Q: What does PBEsol give for the band of the O-H stretch of OH bonded to C and Hf (one mode per cell) at the reacting site after the step O-HfCl3* + glycol → O-HfCl2(OCH2CH2OH)* + HCl (earlier: HfCl4 binds at O-H and loses Cl as HCl) on SiO2(101) (α-cristobalite, 4.9 single silanols/nm²) (in-plane cell area of 1.6 nm²) (remark: not checked against measurements; another conformer than in r2SCAN+rVV10; the product may have lower forms)?
A: The infrared intensity per cell for polarization perpendicular to the surface is 33 km/mol.

Q: What does rev-vdW-DF2 give for the band of the Si-N stretch of NH bonded to two Si (mixed with the Si-N stretch of NH2 bonded to Si; one mode per cell) at the reacting site before the step N-H* + Hf(NMe2)4 → N-Hf(NMe2)3* + HNMe2 on amorphous Si3N4 at surface coverages of 4.3 nm⁻² for NH2 and 4.3 nm⁻² for NH (in-plane cell area of 1.2 nm²) (remark: not checked against measurements; one small patch, and a learned potential made the glass)?
A: The infrared intensity per cell for polarization perpendicular to the surface is 1.7 km/mol.

Task: estimate the rev-vdW-DF2 result for the band of the Ge-Si stretch of SiH3 bonded to Ge (one mode per cell) at the reacting site before the step SiH3* → SiH* + H2(g) (at two bonded surface atoms (Ge-SiH3 and Ge-H)) on Si(110) surface with all other sites capped by H (in-plane cell area of 1.3 nm²) (remark: not checked against measurements).
Answer: infrared intensity per cell for polarization perpendicular to the surface 0.0 km/mol